Computed values

* Pd2CuAu6 (C2/m): DFT-r2SCAN permittivity at 633 nm (ε1) -11, permittivity at 633 nm (ε2) 14
* BaAl2O4 (P6322): DFT-r2SCAN electron density of states mass 0.46 m_e, effective density of conduction states at 300 K 7.9e+18 per cm³, distance to the next conduction band 1.37 eV, hole mass 4.1 m_e, hole density of states mass 12 m_e, effective density of valence states at 300 K 1.1e+21 per cm³
* CsNaMnBr4 (P21/m): DFT-HSE06 calculated band gap 4.74 eV
* K5HCl4 (Immm): r²SCAN+rVV10 shifted to the HSE06 gap refractive index at 589 nm (along a) 1.57, refractive index at 589 nm (along b) 1.58, refractive index at 589 nm (along c) 1.57